DFT results

According to HSE06, GaPd2CaGe (P4/nmm) has a density of states within about 0.2 eV of the Fermi level of 0.438 states/eV per atom.
According to HSE06, FeUSi (Pnma) (remark: doubtful: it includes the strain energy of another functional's geometry) has a formation energy of 0.0 eV/atom.